DFT results

K2CuNbSe4 in Fddd was studied in r2SCAN+rVV10, where its K root mean square displacement (1D RMSD) at 0 K equals 0.071 Å, its Cu root mean square displacement (1D RMSD) at 0 K equals 0.053 Å, its Nb root mean square displacement (1D RMSD) at 0 K equals 0.039 Å and its Se root mean square displacement (1D RMSD) at 0 K equals 0.051 Å.
CaPd4Si2 in P4_2/mnm was studied in DFT-r2SCAN, where its dimensionless electron–phonon coupling (EPC) strength λ equals 0.39, its partial λ of the lowest three phonon branches relative to λ_tot equals 15 %, its T_c equals 0.25 K, its superconducting Tc from anisotropic theory equals 0.27 K, its McMillan T_c equals 0.30 K and its Allen-Dynes superconducting critical temperature equals 0.30 K.
SrZn(SeO4)2 in R-3 was studied in DFT-r2SCAN, where its avg. on-site spring constant k of Sr equals 49 N/m, its avg. on-site spring constant k of Zn equals 125 N/m, its avg. on-site spring constant k of Se equals 946 N/m and its avg. on-site spring constant k of O equals 262 N/m.
Within r2SCAN and HSE06, alpha-Cu2P2O7 in C2/c is found to have a wavenumber of the highest-lying longitudinal polar phonon of 1276 cm⁻¹.
Within r2SCAN+rVV10, CsHoSiS4 in P2_12_12_1 is found to have a maximum phonon frequency of 589 cm⁻¹, a maximum ω_LO(Γ) of 589 cm⁻¹, an average phonon frequency of 221 cm⁻¹, a θ_D (from mean phonon frequency) of 424 K, a largest phonon band gap of 95 cm⁻¹ and a zero-point energy of 41.1 meV/atom.
Electron transport in FeAsP in P2_1/c was studied in r2SCAN+SOC (remark: The undoped crystal's own electrons and holes change the coefficient by 10 μV/K or more up to 10¹⁹ per cm³ at 600 K and up to 10²⁰ at 900 K, and the second set's often at heavier doping and lower temperature too. Those values hang on the gap, and on giving electrons and holes the same relaxation time. r2SCAN usually makes a gap too narrow), where its Seebeck coefficient at 900 K and a carrier concentration of 1e+18 cm⁻³ equals -168 μV/K, its Seebeck coefficient at 900 K and a carrier concentration of 1e+19 cm⁻³ equals -209 μV/K, its Seebeck coefficient at 900 K and a carrier concentration of 1e+20 cm⁻³ equals -320 μV/K and its Seebeck coefficient at 900 K and a carrier concentration of 1e+21 cm⁻³ equals -176 μV/K.
scandium(III) selenide in C2/m was studied in DFT-r2SCAN, where its frequency of the strongest IR mode equals 186 cm⁻¹, its highest infrared intensity among the vibrational modes equals 843 km/mol, its ΣI_IR equals 3102 km/mol and its wavenumber of the highest-lying longitudinal polar phonon equals 312 cm⁻¹.
Within DFT-r2SCAN, MgZn3Se4 in P-43m is found to have a maximum longitudinal piezoelectric coefficient e_33* of 0.07 C/m², a largest longitudinal piezoelectric charge coefficient of 1.0 pC/N, a maximum shear piezoelectric charge constant of 1.8 pC/N, a magnitude of d_h of 0.0 pC/N, a longitudinal g_max of 13.5 mV m/N and a highest electromechanical coupling constant K² (thickness mode) of 0.1 %.